First-principles data

| compound | symmetry | case | functional | energy relative to the unstrained cell [meV/atom] | mean in-plane stress, positive in tension [GPa] |
|---|---|---|---|---|---|
| MoO<sub>9</sub>W<sub>2</sub> | #65 | -4.5% biaxial strain parallel to (001) | PET-OMat-S (machine-learned potential) | 91.71 | -22.93 |